First-principles data

Crystal	Symmetry	Case	Method	a-axis lattice constant [Å]	c-axis lattice parameter [Å]	ρ_calc [g/cc]	Mean nearest-neighbour (NN) spacing [Å]	Average of the 12 shortest interatomic distances from the Sr site [Å]
SrBiF6	R-3m	at 8 GPa	r2SCAN	7.096	7.430	6.314	2.166	2.657